r2SCAN on r2SCAN+rVV10 geometries predicts that an O atom (bonded to C, and to 2 Mo of the surface) of intact adsorbed tBuCOOH on Mo(110), with half a layer of O in threefold hollows (2×1) (coverage 0.89 per nm²) has an initial-state Bader charge of O (no core hole) of -1.26 e, a Bader charge of O with the core hole (hole charge included) of -0.78 e and an adsorbate's uptake of Bader electrons in response to core ionisation (overstates the charge transfer) of 0.53.
r2SCAN on r2SCAN+rVV10 geometries predicts that a surface O atom (bonded to 2 Sn, and to Mo of the adsorbate; 0.1 Å below the adsorbate-free surface's top heavy atom) beside the adsorbed product of the step MoO2Cl2 → MoO2Cl* + Cl* on clean rutile SnO$_2$(110) (adsorbed at a surface density of 0.78 × 10¹⁴ per cm²) (remark: the product may have lower forms) has an initial-state Bader charge of O (no core hole) of -1.17 e and a Bader charge of O with the core hole (hole charge included) of -0.76 e.
DFT-r2SCAN predicts that the V$_\text{O}$–Ti$_\text{Hf}$ complex in monoclinic HfO$_2$ (charge +2, on the O site with 3 Hf at 2.04 to 2.14 Å, atom: O with 1 Ti at 1.90 Å and 2 Hf at 2.18 to 2.19 Å, 1.9 Å from the defect) has a ground-state partial charge on oxygen from Bader analysis of -1.23 e and a change in O Bader charge relative to the perfect crystal of 0.06 e.
DFT-r2SCAN predicts that the O$_\text{i}$–Ge$_\text{Si}$ complex in β-Si$_3$N$_4$ (charge 0, atom: O with 1 N at 1.51 Å and 1 Si at 1.82 Å, part of the defect) has a ground-state partial charge on oxygen from Bader analysis of -0.86 e.